Computed values

Ti7IrSi8 (Pm), +1% biaxial strain in the (001) plane by PBEsol -> longest center-to-vertex distance in the Ti coordination polyhedron 2.732 angstrom, out-of-plane strain ε⊥ for the (001) orientation -0.998 %
ordered Hf₀.₂₅Zr₀.₅Ti₀.₂₅O₂ (C222), biaxially strained by +1% in the (001) plane by r2SCAN -> longest center-to-vertex distance in the Ti coordination polyhedron 2.033 angstrom, out-of-plane strain ε⊥ for the (001) orientation -1.191 %